DFT results

Q: What does r2SCAN give for Fe14AlSi (space group #123)?
A: The bulk elastic modulus is 171 GPa.

Q: What does r2SCAN give for RbPt3In5Ga (space group #59)?
A: The bulk elastic modulus is 33 GPa.

Q: What does r2SCAN give for K8HfMo6O24 (space group #14)?
A: The bulk elastic modulus is 29 GPa.

Task: estimate the r2SCAN result for LuHf2N2 (space group #166).
Answer: bulk elastic modulus 192 GPa